Computed values

RhCu (Amm2) by r2SCAN meta-GGA → lattice parameter along the a axis 4.340 Å, unit cell dimension b 7.844 Å, c 4.511 Å, density 10.80 g/cc, mean distance to the closest neighbouring atom 2.596 Å
Ag$_2$Sc$_2$S$_3$Se (C2), (001) in-plane biaxial strain of +2%, no out-of-plane cell relaxation by PBEsol0 → calculated smallest valence-to-conduction band gap at the same k-point 3.783 eV
LaRhH$_6$ (R$\bar{3}$m) by r2SCAN meta-GGA → atomic volume 9.2 Å3/atom
BeHgSn$_2$As$_4$ (I$\bar{4}$) by PET-OMat-S+D3(BJ) (machine-learned potential) → atomic volume 25.0 Å3/atom
Ca4AsSeSCl (I-4m2), +1% uniaxial strain along [100] by DFT (PBEsol) (remark: doubtful) → mean electronic dielectric constant ε$_∞$ 6.158, orientationally averaged refractive index in the long-wavelength limit 2.482
CaYAgSSe$_2$ (Cmcm) by r2SCAN meta-GGA → E$_{form}$ -1.72 eV atom⁻¹
Sr$_4$BrCl$_7$ (Pm) by DFT-LDA → conduction-band effective mass 0.36 m_0
Cd$_2$Zn$_3$S$_4$Se (Imm2) by r²SCAN+rVV10 → E$_{form}$ -0.90 eV atom⁻¹
Mg2TiGeSe6 (R3) by PET-OMAD-S (machine-learned potential) (remark: without LO-TO splitting) → ω$_{max}$(Γ) 266 cm-1
Zr5Nb3Pd2 (Amm2) by DFT (PBEsol) → atomic volume 19.0 Å3/atom
BaZnGa2Mg (I-4m2) by SevenNet-0 (machine-learned potential) → K$_0$ 36 GPa
CaPdO$_3$ (P6$_3$mc) by HSE06 hybrid DFT → E$_{form}$ -1.33 eV atom⁻¹